Computed values

- BiCuO$_{2}$ (P2$_{1}$/m, monoclinic): r2SCAN relative energy E$_{rel}$ (reference: Pma2 structure) -225.9 meV/atom